Computed values

Calculations on Ni₂Ga₂Ge (space group C2/m, No. 12) with r2SCAN yield an average volume per atom of 13.7 Å³ per atom.